According to PET-MAD-S 1.6 (machine-learned potential), Sn₃S₂Se in P-3m1, trigonal has an incompressibility of 53 GPa.